Calculations on L12 Fe₃Ni with GGA-PBE (remark: doubtful: it includes the strain energy of another functional's geometry) yield an energy of mixing from Fe and Ni in the Fm-3m structure of -48.83 meV/atom.